We ran SCAN on a sheet of Sb4S3SeTe2 (remark: doubtful) and found that its VBM depth below vacuum is 5.29 eV.
When gamma′-Ni3Al [Pm-3m] is calculated with PET-OMat-S (machine-learned potential), the formation energy per atom is -0.43 eV/atom. In the lab, Ni3Al (Pm-3m) shows a formation enthalpy of -153.1 kJ/mol.
When Sc2GaYN4 [Imm2] is calculated with DFT-PBEsol, the formation energy per atom is -1.46 eV/atom.
When IrPd3Si4 [Pm] (+3% axial strain in the [001] direction) is calculated with MACE-MPA-0 (machine-learned potential), the mean atomic volume is 14.8 Å³/atom.
We ran MACE-MPA-0+D3(BJ) (machine-learned potential) on InGa3TeSe3 [P3m1] (at 1.5 GPa) and found that its mean atomic volume is 25.9 Å³/atom.
We ran DFT-PBE on V4CN3 [Pm-3m] (with the lattice vectors of Ti4CN3) (remark: doubtful) and found that its single-crystal elastic constant C12 is 107.7 GPa, its highest spin moment of any atom is 0.000 μ_B and its Poisson's ratio (Hill) is 0.222.
When CdHgSe2 [R3m] (-2% biaxial strain in the (0001) plane) is calculated with PBE+D3(BJ), the mean atomic volume is 28.5 Å³/atom.
When VWO5 [I4mm] is calculated with CHGNet 0.3.0 (machine-learned potential), the mean atomic volume is 17.4 Å³/atom.